{"compound": "Ti2Ge (001)", "space_group": "#139", "system": "7.1 Å film", "method": "DFT-r2SCAN", "mean nearest-neighbour distance [angstrom]": 2.608, "vertical distance between the film's topmost and bottommost nuclei [angstrom]": 4.664, "minimum nearest-neighbour distance [angstrom]": 2.599}